First-principles data

When scission of surface-bound Al(CH3)3Cl into surface-bound Al(CH3)2Cl and CH3 on Ni(111) is calculated with harmonic transition-state theory on rev-vdW-DF2 (remark: this method missed its lab check on barriers; a bond is so stretched that an adsorbate may be little more than its pieces; a pose with a barely broken bond is lower; only an estimate, as no saddle converged), the log10 of the backward rate constant in s⁻¹ (300 °C, per site at unit coverages) is 8.2.
When the reaction ScCp2* + AlH(CH3)2Cl* → ScHCp2* + Al(CH3)2Cl* on Al/Sc-terminated Al3Sc(111) is calculated with harmonic transition-state theory on optB88-vdW//rev-vdW-DF2 (remark: the same calculation in rev-vdW-DF2 missed its lab check on barriers; an adsorbate's ring lies on the surface, and has nearly left its metal; the saddle is only one stage's, and another may be higher; DFT didn't follow the whole path), the log10 of the backward rate constant in s⁻¹ (300 °C, per site at unit coverages) is 3.5.
When H loss from adsorbed NH3 to give NH2* and H* on Ir(111) after preadsorption of 1.9 C5H5 per nm² (1.61 nm² cell) is calculated with harmonic transition-state theory on rev-vdW-DF2 (remark: this method missed its lab check on clean surfaces' barriers; the layer rearranges into a lower form than its reference; the layer has a lower arrangement that the search missed), the log10 of the backward rate constant in s⁻¹ (300 °C, per site at unit coverages) is 6.2.
When the reaction WCl5* + AlH3Cl* → WHCl5* + AlH2Cl* on W(110) is calculated with harmonic transition-state theory on optB88-vdW//rev-vdW-DF2 (remark: the same calculation in rev-vdW-DF2 missed its lab check on barriers; a pose with a barely broken bond is lower; the path's real top is probably higher; only an estimate, as no saddle converged), the log10 of the backward rate constant in s⁻¹ (300 °C, per site at unit coverages) is 13.1.
We ran harmonic transition-state theory on r2SCAN+rVV10//rev-vdW-DF2 on the surface reaction HfBr4* + SiH3* → HfBr3* + SiH3Br* on the Si-terminated HfSi(210) surface (axes b < c < a) (remark: the same calculation in rev-vdW-DF2 missed its lab check on barriers; close to its periodic image, so may depend on the cell's size) and found that its log10 of the backward rate constant in s⁻¹ (300 °C, per site at unit coverages) is 2.5.
When HCl* → Cl* + H* on RhAl(110) (Al/Rh-terminated) with 6.9 Cl/nm² preadsorbed (1.01 nm² cell) is calculated with harmonic transition-state theory on rev-vdW-DF2 (remark: this method missed its lab check on clean surfaces' barriers), the log10 of the backward rate constant in s⁻¹ (300 °C, per site at unit coverages) is 3.9.
We ran harmonic transition-state theory on RPBE//rev-vdW-DF2 on *SiClI3 → *SiI3 + *Cl on the Co/Si-terminated CoSi2(110) facet (remark: a lower path, on which other bonds change too, may exist) and found that its log10 of the backward rate constant in s⁻¹ (300 °C, per site at unit coverages) is 0.5 and its log10 of the reaction probability per collision from the gas (300 °C) is -10.2.
When the reaction Al(EtCp)(CH3)2* → Al(CH3)2* + (EtCp)* on Al-terminated NiAl(100) is calculated with harmonic transition-state theory on rev-vdW-DF2 (remark: this method missed its lab check on barriers; no saddle, as the path falls straight to the products), the log10 of the backward rate constant in s⁻¹ (300 °C, per site at unit coverages) is 5.9 and the log10 of the reaction probability per collision from the gas (300 °C) is 0.0.
We ran harmonic transition-state theory on optB88-vdW//rev-vdW-DF2 on the reaction Al(C2H5)(Cp)* → Al(C2H5)* + (Cp)* on Al-terminated Ni2Al3(10-11) (remark: the same calculation in rev-vdW-DF2 missed its lab check on barriers; the saddle has no imaginary mode on a rigid slab) and found that its log10 of the backward rate constant in s⁻¹ (300 °C, per site at unit coverages) is 6.9.
When the reaction Mo(CH2CHCH2)Cp(CO)2* + O* → Mo(cyclo[CCHCHCHCH])(CH2CHCH2)(CO)2* + OH* on Mo(110) is calculated with harmonic transition-state theory on RPBE//rev-vdW-DF2 (remark: an adsorbate's ring lies on the surface, and has nearly left its metal), the log10 of the backward rate constant in s⁻¹ (300 °C, per site at unit coverages) is -0.2.
We ran harmonic transition-state theory on optB88-vdW//rev-vdW-DF2 on the reaction Ru(Cp)* + O* → Ru(cyclo[CCHCHCHCH])* + OH* on Ru(10-11) (remark: the same calculation in rev-vdW-DF2 missed its lab check on barriers; an adsorbate's ring lies on the surface, and has nearly left its metal) and found that its log10 of the backward rate constant in s⁻¹ (300 °C, per site at unit coverages) is 3.7.
When the reaction Co(CH3N(CH3)CH2CHN(CH3)CH3)Cl* → CoCl* + CH3N(CH3)CH2CHN(CH3)CH3* on Co(0001) is calculated with harmonic transition-state theory on r2SCAN+rVV10//rev-vdW-DF2 (remark: the same calculation in rev-vdW-DF2 missed its lab check on barriers; a lower minimum than the products' lies just after the saddle; an earlier saddle may be higher), the log10 of the backward rate constant in s⁻¹ (300 °C, per site at unit coverages) is 5.0.
We ran harmonic transition-state theory on r2SCAN+rVV10//rev-vdW-DF2 on SiH2I2* dissociating to SiH2I* + I* on Co/Si-terminated CoSi(100) at 0.6 iPr-dad/nm² (1.56 nm² cell, iPr-dad: 1,4-diisopropyl-1,4-diazabutadiene) (remark: the same calculation in rev-vdW-DF2 missed its lab check on clean surfaces' barriers; the energy of spin polarization is rev-vdW-DF2's; the slab's lower magnetic state isn't used) and found that its log10 of the backward rate constant in s⁻¹ (300 °C, per site at unit coverages) is 4.7.
We ran harmonic transition-state theory on r2SCAN+rVV10//rev-vdW-DF2 on the SiCl3OCH3* → SiCl2OCH3* + Cl* elementary reaction on Si-terminated ZrSi2 ((021) facet, axes c < a < b) (remark: the same calculation in rev-vdW-DF2 missed its lab check on barriers; the saddle is mainly another motion than the bond's breaking) and found that its log10 of the backward rate constant in s⁻¹ (300 °C, per site at unit coverages) is -7.2 and its log10 of the reaction probability per collision from the gas (300 °C) is -4.0.
We ran harmonic transition-state theory on optB88-vdW//rev-vdW-DF2 on the reaction BH3* + F* → BH2* + HF* on the Pt(111) surface (remark: the same calculation in rev-vdW-DF2 missed its lab check on barriers; only an estimate, as no saddle converged) and found that its log10 of the backward rate constant in s⁻¹ (300 °C, per site at unit coverages) is 5.2.
When MoOCl3(ads) → MoCl3(ads) + O(ads) on Si-terminated Mo5Si3(110) is calculated with harmonic transition-state theory on optB88-vdW//rev-vdW-DF2 (remark: the same calculation in rev-vdW-DF2 missed its lab check on barriers; the barrier may be far too high, as the path may not begin at the reactant's lowest pose), the log10 of the backward rate constant in s⁻¹ (300 °C, per site at unit coverages) is -3.7 and the log10 of the reaction probability per collision from the gas (300 °C) is 0.0.